β-trisilicon tetranitride, Mg–Si complex (Mg_Si–Si_N), charge -2, C1 but nearly Cs symmetry, local vibrational mode: the 4th highest of 4 found about its light atoms, mostly of atoms other than the defect's Mg, in a phonon gap
functional: r2SCAN
remark: further local modes may be missing
KE(N)/KE(mode) for N at 1.94 Å from defect Mg (higher ratio of 2 such atoms): 0.24
normalized kinetic energy distribution (KED) weight of the Si atom contributing most to the mode out of 3 nearby: 0.07
fractional contribution to the kinetic energy of the mode from one nitrogen atom located 2.28 Å from the defect magnesium: 0.07
modal KE fraction (nearby Si, 2nd highest value of 3): 0.07
kinetic energy distribution (KED) fraction for the more weakly contributing of 2 N atoms located 1.94 Å from the defect Mg: 0.06
fraction of the mode's kinetic energy localized on the defect's Mg atom: 0.02